We ran r2SCAN+rVV10 on the (110) PbSiO4 surface [#141] and found that its surface energy is 1.15 J/m2.